A neutral Sb vacancy (site 2 of 7) in In5Al3PSb7 (Pm) (32-atom cell, from the pure elements) was studied in LDA (remark: doubtful: it includes the strain energy of another functional's geometry), where its defect formation energy equals 2.77 eV. Within PBEsol, neutral Pd on the P site (4-fold site) in Ca$_{2}$Pt$_{2}$Pd$_{2}$P$_{3}$ (I$\bar{4}$m2) (36-atom cell, from the pure elements) (remark: doubtful: it relaxed to a cell whose proportions differ from the given one's by over 8%) is found to have a defect formation energy of 3.44 eV. Within MS1, neutral K on the La site in KLaFe$_{2}$O$_{6}$ (P4/mmm) (40-atom cell, from the pure elements) (remark: doubtful: it includes the strain energy of another functional's geometry) is found to have a defect formation energy of 7.43 eV. Neutral Tl on the Pd site in Tl$_{2}$PdBr$_{4}$ (P4/mmm) (28-atom cell, from the pure elements) was studied in PET-OMat-S (machine-learned potential), where its defect formation energy equals -0.22 eV. Within revTPSS, a neutral Ag-site vacancy in SrAgGe$_{3}$ (I4mm) (25-atom cell, from the pure elements) (remark: doubtful: it includes the strain energy of another functional's geometry) is found to have a defect formation energy of 0.48 eV. A neutral Se-site vacancy (site 4 of 5) in Be$_{2}$Zn$_{3}$Se$_{5}$ (R3m) (40-atom cell, from the pure elements) was studied in r2SCAN, where its defect formation energy equals 5.32 eV. Within HSE06, a neutral Te-site vacancy in Mg$_{2}$Cd$_{2}$S$_{3}$Te (Cmmm) (32-atom cell, from the pure elements) (remark: doubtful: it includes the strain energy of another functional's geometry) is found to have a defect formation energy of 1.39 eV. A neutral O interstitial defect in Ni$_{5}$Ga$_{6}$ (C2/m) (33-atom cell, Ni-rich) was studied in LDA (remark: doubtful: it includes the strain energy of another functional's geometry), where its defect formation energy equals -0.22 eV. A neutral native In interstitial in Hf$_{4}$InC$_{2}$As (P$\bar{6}$m2) (32-atom cell, from the pure elements) was studied in r²SCAN+SOC (remark: doubtful: it includes the strain energy of another functional's geometry), where its defect formation energy equals 2.10 eV. Within OFR2, a neutral native Y interstitial in Y$_{3}$Zn$_{2}$Al$_{3}$ (Cmcm) (48-atom cell, from the pure elements) (remark: doubtful: it includes the strain energy of another functional's geometry) is found to have a defect formation energy of 1.74 eV. Within r2SCAN, neutral Pd on the In site (site 3 of 3) in PdIn$_{6}$ (P4/mmm) (28-atom cell, Pd-rich) is found to have a defect formation energy of -0.81 eV. Within r2SCAN, a neutral Li interstitial defect in SnGeSiO$_{6}$ (P312) (27-atom cell, from the pure elements) is found to have a defect formation energy of 0.00 eV. Within SCAN+rVV10, a neutral Pd vacancy (site 3 of 4) in MgHf2Pd9 (P4/mmm) (24-atom cell, from the pure elements) (remark: doubtful: it includes the strain energy of another functional's geometry) is found to have a defect formation energy of 2.29 eV. Within optPBE-vdW, a neutral Ag-site vacancy in Mg$_{3}$La$_{4}$Ag (P4/mmm) (32-atom cell, from the pure elements) (remark: doubtful: it includes the strain energy of another functional's geometry) is found to have a defect formation energy of 1.39 eV. Within PET-OMat-S (machine-learned potential), a neutral Ti vacancy (site 1 of 2) in Ti3Ir2NiInAl2 (Amm2) (27-atom cell, from the pure elements) is found to have a defect formation energy of 2.81 eV. Within HSE06, a neutral Sc vacancy in MgSc2Au4Al (R-3m) (32-atom cell, from the pure elements) (remark: doubtful: it includes the strain energy of another functional's geometry) is found to have a defect formation energy of 2.71 eV.